First-principles data

When gaseous IrO2H2 (name: dihydridodioxoiridium) is calculated with binary-encounter-Bethe (BEB) theory on G0W0 levels//ωB97X-D3(BJ) (remark: not checked against measurements), the total electron-impact ionization cross section at 10 eV is 0.0247 Å², the total electron-impact ionization cross section at 12 eV is 0.173 Å², the total electron-impact ionization cross section at 15 eV is 0.857 Å², the total electron-impact ionization cross section at 20 eV is 2.82 Å², the total electron-impact ionization cross section at 30 eV is 5.69 Å² and the total electron-impact ionization cross section at 50 eV is 8.27 Å².
When an Y–Ta defect pair (Y_Hf–Ta_Hf) in hafnium oxide in Pca2_1 (charge -1, spin 1/2, about C1 symmetry, nucleus: Hf with 7 O at 1.99 to 2.25 Å, 3.93 Å from the atom with the most spin) is calculated with PBEsol on HSE06 geometries (remark: the electron may be partly the host's own), the net spin on the atom (in its Voronoi cell) is 0.008 electrons.
We ran r2SCAN+rVV10 on cleavage fracture on (0001) planes in hafnium disulfide in P-3m1 (1T polytype, cleaved between atomic planes 3.00 Å apart, S-terminated on both sides) (remark: on a k-mesh that may miss the band edges) and found that its computed band gap (at a rigid opening of 0.15 Å) is 1.36 eV, its computed band gap (at a rigid opening of 0.3 Å) is 1.40 eV, its computed band gap (at a rigid opening of 0.45 Å) is 1.42 eV, its computed band gap (at a rigid opening of 0.6 Å) is 1.45 eV, its computed band gap (at a rigid opening of 0.65 Å) is 1.46 eV and its computed band gap (at a rigid opening of 0.8 Å) is 1.48 eV.
We ran r2SCAN+rVV10 on the etch step PF3(g) → F (on 2 Mo) + PF2 (near the surface, with no covalent bond to it) (PF3 breaking its P-F bond) on 1L MoS2 with a top-layer S vacancy concentration of 1/16 (1.40 nm² surface cell) and found that its zero-point correction to the activation barrier (from the adsorbed state) is -0.04 eV, its zero-point correction to the transition-state energy (relative to the separated reactants) is -0.03 eV, its zero-point correction to the adsorption energy before reaction is 0.01 eV and its zero-point correction to the reaction energy (from the separated reactants to the product) is -0.03 eV.
When the etch step (*Ge)2(*GeH)Ge(OH) + HBr(g) → (*Ge)2GeBr(OH) + *GeH2 (HBr breaking the Ge-Ge dimer bond) on Ge(100)-2×1 with each dimer capped by one OH and one H and all OH aligned along one side of the row (Ge with initial-state bonds to O at 1.80 Å and to Ge at 2.44, 2.45 and 2.51 Å, 2.51 Å bond cleaving, in a 1.28 nm² cell) is calculated with HSE06-D3(BJ)//r2SCAN+rVV10 (remark: r2SCAN+rVV10 missed its lab check on barriers; a higher saddle may lie on the way; a proton is already shared or passed in the adsorbed state), the activation barrier (from the adsorbed state) is 1.74 eV.
We ran LAK on r2SCAN geometries on F-43m AlP containing 3.8×10²⁰ cm⁻³ of Zn_Al defects (1.56% of Al sites) (periodically repeated neutral dopants, lattice constants fixed at the undoped r2SCAN values, no SOC) (remark: not checked against measurements) and found that its shift of the valence band edge on doping (aligned at the host's cores) is 0.103 eV, its spectral weight kept by the valence band edge is 79 %, its share of the valence band edge on Zn is 4.6 %, its shift of the conduction band edge on doping (aligned at the host's cores) is 0.033 eV, its spectral weight kept by the conduction band edge is 99 % and its share of the conduction band edge on Zn is 0.5 %.
When a C dangling bond (backed by three C) near the SiO2/diamond(111) interface (0.9 Å into the diamond from interface 1) is calculated with HISS (remark: one site in one model; the same calculation in HSE06 failed its lab check on Si and SiC), the transition level above valence band of diamond (+1/0) is 0.14 eV and the transition level above valence band of diamond (0/-1) is 3.76 eV.
When the ligand transfer F* + TiCl4 → Cl* + TiFCl3, which hands Cl to the added Zn atom (originally bonded to 5 F) on ZnF2(110) carrying one additional ZnF2 formula unit (1.65 nm² surface cell) is calculated with r2SCAN+rVV10 (remark: the saddle may be that of another motion), the Bader charge of the reacting F atom at the transition state is -0.67 e, the Bader charge of the reacting Ti atom at the transition state is 2.12 e and the Bader charge of the reacting Cl atom at the transition state is -0.61 e.